First-principles data

Calculations on a (010) slab of AlGaInP₃ (space group Cm) (t_film = 6.0 Å) with revPBE+D3(BJ) yield an ionisation energy of 5.50 eV.
Calculations on a (112̄0) slab of Al₂As₃Ga₃P₂ (space group R3m) (t_film = 8.0 Å) with GGA-PBE yield an ionisation energy of 5.23 eV.